Simulation summary

Ti3Te (space group P63/mmc) / HSE06 (remark: doubtful: it includes the strain energy of another functional's geometry) / energy relative to the Pm-3n phase: 67.27 meV/atom